otherwise H-covered Si(001)-2×1, with its top layer of Ge, band of the wag of H bonded to B and Ge (mixed with the rock of BH2 bonded to two Ge; twist of BH2 bonded to two Ge; one mode per cell) at the reacting site after the step B2H6(g) → BH3* + BH3(g) (at the two atoms of one dimer (bare Ge and bare Ge)), 2.4 nm² cell / rev-vdW-DF2 (remark: the product may have lower forms) / harmonic normal-mode frequency: 383 cm-1
hydroxylated m-HfO2(-111) with 2.3 terminal and 2.3 bridging OH groups per nm², band of the O-H stretch of OH bonded to two Hf (one mode per cell) at the reacting site after the step O-H* + SiMe3(NMe2) → O-SiMe3* + HNMe2, 1.3 nm² cell / rev-vdW-DF2 (remark: such values missed their lab check in r2SCAN+rVV10; the product may have lower forms) / harmonic normal-mode frequency: 3614 cm-1
α-cristobalite SiO2(101) with 4.9 single silanols per nm², band of the antisymmetric C-H stretch of CH3 bonded to N (the highest in wavenumber of 3 such; one mode per cell) at the reacting site after the step O-H* + Mo(NtBu)2(NMe2)2 → O-Mo(NtBu)2(NMe2)* + HNMe2, 1.6 nm² cell / r2SCAN+rVV10 (remark: such values missed their lab check in r2SCAN+rVV10; the product may have lower forms) / harmonic normal-mode frequency: 3118 cm-1 / anharmonic vibrational frequency in the Morse approximation: 2982 cm-1 / harmonic band position after H → D exchange: 2308 cm-1
β-Si3N4(0001) covered with NH2 (6.0 nm⁻²) and NH (6.0 nm⁻²), band of the bend of NH bonded to two Si (the higher in wavenumber of 2 such; 2 modes per cell) at the reacting site before the step N-H* + MoCl5 → N-MoCl4* + HCl, 1.5 nm² cell / GGA-PBEsol (remark: such values missed their lab check in r2SCAN+rVV10) / intensity-weighted band centre (harmonic): 1190 cm-1
α-Al2O3 (R-3c), C–H defect pair (C_O–H_i), charge -1, C1 symmetry, local vibrational mode: the 3rd highest of 4, an asymmetric Al-C-Al stretch / PBEsol at r2SCAN's lattice (remark: its lab check passed, but had no case like this) / mode frequency (harmonic): 1004 cm-1